Calculations on Ti2Ge (I4/mcm) with r2SCAN yield an unscreened Drude plasma energy of 3.38 eV, a minimum unscreened plasma energy over polarizations of 2.65 eV, a lowest plasmon energy of 17.90 eV, a percentage of solar radiation absorbed by an opaque slab of 45 %, a visible light transmittance of a 10 nm film of 25 % and a hyperbolic window width of 0.00 eV.